[LDA] Mo2Re2S7Se in P3m1: density of states N(E) averaged over approximately EF ± 0.4 eV = 0.437 states/eV per atom
[PBE+U] K2Ti4Cr2O13 in C2/m: maximum atom-resolved spin moment = 2.430 μB
[PBEsol] GeSi3O8 in C2/m, +2% uniaxial strain along [001], other dimensions held: electron effective mass m* = 0.41 mₑ
[LAK] Ta5NbN3 in Cm, biaxial ε∥ = -1%, (001) plane: density of states N(E) averaged over approximately EF ± 0.2 eV = 0.319 states/eV per atom
[SevenNet-l3i5 (machine-learned potential)] GeSc2Se2Te2 in I-4m2, biaxially strained by +1.6% in the (001) plane, cell otherwise fixed: strain energy = 5.076 meV per atom, mean biaxial stress (tension positive) = 1.813 GPa
[PET-MAD-S 1.6 (machine-learned potential)] Sc3InN4 in C2/m, C2/m ordering, 38% unlike pairs: formation enthalpy = -1.65 eV per atom
[PBEsol] Ba2TeO5 in C2/c: density ρ = 6.263 g/cm³, ⟨dNN⟩ = 2.108 Å, unit cell dimension a = 13.01 Å, lattice parameter b = 6.115 Å, c-axis lattice parameter = 7.682 Å, conventional unit-cell parameter β = 123.2 deg
[SCAN] Ta2Si3C2Ge3 in R3m: density of states N(E) averaged over approximately EF ± 0.2 eV = 0.485 states/eV per atom